Computed values

The complex formed by Si replacing As and O replacing As in gallium monoarsenide (GaAs) (charge -1, spin 1/2, about C1 symmetry, nucleus: As with 4 Ga at 2.44 to 2.47 Å, 2.47 Å from the atom with the most spin) was studied in hybrid DFT (HSE06) (remark: this charge is never the stable one; the isotropic part lacks core polarization; in a test radical the isotropic part was over 25% off the all-electron value), where its smallest-magnitude principal value of the ⁷⁵As hyperfine tensor equals 87.5 MHz, its ⁷⁵As principal hyperfine coupling constant of intermediate magnitude equals 92.2 MHz and its largest-magnitude principal value of the ⁷⁵As hyperfine tensor equals 134 MHz.